* ThPtGe (F-43m), (111) surface: r²SCAN surface energy per unit area 1.54 J m⁻²
* orthorhombic LGSe (010) surface: r²SCAN ionisation energy 6.31 eV